PBEsol gives rutile TiO2 with 2 Ta for Ti and 2 N for O in 8 formula units (lowest arrangement found, stress-free, space group P1, the ideal rutile cell's axes a ≤ b) (remark: not checked against measurements; the cell is polar, so this may be a frozen ferroelectric's response; undoped rutile TiO2 comes out much too soft; includes local shifts around the defects) a polarization estimated from nominal ionic charges of 10.7 μC cm⁻².